Relaxed structures from a DFT study of these cases:
- Nb in place of one Ir atom in the top plane of the Ir(100) surface
- Nb in place of one Ir atom 1.8 Å below the Ir(100) surface
- Nb in place of one Ir atom 3.8 Å below the Ir(100) surface

They can include metastable forms, forms that only their symmetry keeps from distorting, and reference structures, such as a clean host or a free molecule. Many lattices were held, and may come from another functional. Learned potentials proposed many of the starting structures, and made any amorphous part.

A slab (47 Ir and 1 Nb atoms), relaxed in rev-vdW-DF2 with the first 16 atoms held:
48
Lattice="7.7231 0 0 0 7.7231 0 0 0 23.2" pbc="T T F"
Ir 1.931 0 5.5
Ir 5.792 0 5.5
Ir 0 1.931 5.5
Ir 3.862 1.931 5.5
Ir 1.931 3.862 5.5
Ir 5.792 3.862 5.5
Ir 0 5.792 5.5
Ir 3.862 5.792 5.5
Ir 0 0 7.431
Ir 3.862 0 7.431
Ir 1.931 1.931 7.431
Ir 5.792 1.931 7.431
Ir 0 3.862 7.431
Ir 3.862 3.862 7.431
Ir 1.931 5.792 7.431
Ir 5.792 5.792 7.431
Ir 3.863 1.931 9.36
Ir 7.721 1.931 9.36
Ir 1.931 3.863 9.36
Ir 5.792 3.865 9.351
Ir 3.865 5.792 9.351
Ir 7.719 5.792 9.35
Ir 1.931 7.721 9.36
Ir 5.792 7.72 9.351
Ir 1.931 5.793 11.25
Ir 0.004 0.004 11.289
Ir 3.857 0.005 11.289
Ir 1.931 1.931 11.288
Ir 5.792 1.931 11.25
Ir 0.004 3.857 11.289
Ir 3.858 3.857 11.29
Ir 5.792 5.793 11.293
Ir 5.793 0.009 13.208
Ir 5.793 3.853 13.209
Ir 0.01 5.792 13.209
Ir 3.853 5.793 13.209
Ir 1.931 0.024 13.277
Ir 0.025 1.931 13.277
Ir 3.838 1.931 13.276
Ir 1.931 3.838 13.276
Ir 5.793 1.931 15.061
Ir 3.886 3.885 15.061
Ir 7.701 3.885 15.062
Ir 1.932 5.792 15.061
Ir 5.793 5.792 15.069
Ir 3.886 7.7 15.062
Ir 7.7 7.699 15.062
Nb 1.931 1.931 15.198

A slab (47 Ir and 1 Nb atoms), relaxed in rev-vdW-DF2 with the first 16 atoms held:
48
Lattice="7.7231 0 0 0 7.7231 0 0 0 23.2" pbc="T T F"
Ir 1.931 0 5.5
Ir 5.792 0 5.5
Ir 0 1.931 5.5
Ir 3.862 1.931 5.5
Ir 1.931 3.862 5.5
Ir 5.792 3.862 5.5
Ir 0 5.792 5.5
Ir 3.862 5.792 5.5
Ir 0 0 7.431
Ir 3.862 0 7.431
Ir 1.931 1.931 7.431
Ir 5.792 1.931 7.431
Ir 0 3.862 7.431
Ir 3.862 3.862 7.431
Ir 1.931 5.792 7.431
Ir 5.792 5.792 7.431
Ir 1.93 0 9.328
Ir 5.792 3.862 9.328
Ir 5.792 0 9.357
Ir 0 1.931 9.358
Ir 3.861 1.931 9.358
Ir 1.93 3.862 9.366
Ir 0 5.792 9.358
Ir 3.861 5.792 9.358
Ir 0 0 11.289
Ir 3.86 0 11.288
Ir 1.93 1.932 11.295
Ir 5.791 1.932 11.288
Ir 0 3.862 11.294
Ir 3.86 3.862 11.294
Ir 1.93 5.791 11.294
Ir 5.791 5.792 11.289
Ir 5.791 0.001 13.216
Ir 3.865 1.926 13.234
Ir 7.718 1.926 13.234
Ir 3.864 5.797 13.233
Ir 7.717 5.796 13.233
Ir 1.929 0 13.253
Nb 1.929 3.862 13.312
Ir 5.791 3.862 13.254
Ir 3.883 0 15.063
Ir 7.698 0 15.062
Ir 1.93 1.926 15.09
Ir 5.791 1.908 15.063
Ir 3.865 3.862 15.09
Ir 7.717 3.862 15.09
Ir 1.929 5.798 15.09
Ir 5.791 5.816 15.062

A slab (47 Ir and 1 Nb atoms), relaxed in rev-vdW-DF2 with the first 16 atoms held:
48
Lattice="7.7231 0 0 0 7.7231 0 0 0 23.2" pbc="T T F"
Ir 1.931 0 5.5
Ir 5.792 0 5.5
Ir 0 1.931 5.5
Ir 3.862 1.931 5.5
Ir 1.931 3.862 5.5
Ir 5.792 3.862 5.5
Ir 0 5.792 5.5
Ir 3.862 5.792 5.5
Ir 0 0 7.431
Ir 3.862 0 7.431
Ir 1.931 1.931 7.431
Ir 5.792 1.931 7.431
Ir 0 3.862 7.431
Ir 3.862 3.862 7.431
Ir 1.931 5.792 7.431
Ir 5.792 5.792 7.431
Ir 1.933 0 9.364
Ir 5.79 0 9.364
Ir 0 1.933 9.364
Ir 3.862 1.931 9.368
Ir 1.931 3.862 9.368
Ir 5.792 3.862 9.368
Ir 0 5.79 9.364
Ir 3.861 5.792 9.369
Ir 0 0 11.305
Ir 3.861 0 11.307
Ir 1.923 1.924 11.301
Ir 5.799 1.924 11.301
Ir 0 3.862 11.307
Nb 3.861 3.862 11.284
Ir 1.923 5.8 11.301
Ir 5.799 5.8 11.301
Ir 1.938 0 13.261
Ir 5.784 0 13.261
Ir 0 1.939 13.261
Ir 3.861 1.947 13.258
Ir 1.946 3.862 13.258
Ir 5.776 3.862 13.258
Ir 0 5.785 13.261
Ir 3.861 5.776 13.258
Ir 0 0 15.073
Ir 3.861 0 15.118
Ir 1.927 1.927 15.095
Ir 5.796 1.927 15.095
Ir 0 3.862 15.118
Ir 3.861 3.862 15.09
Ir 1.927 5.796 15.095
Ir 5.796 5.796 15.095
